Calculated properties

Formula, Space group, Theory, Remark, Maximum zone-center phonon frequency (no LO-TO splitting) [cm^-1]
Ca3GaN, Pm-3m, SevenNet-l3i5 (machine-learned potential), without LO-TO splitting, 344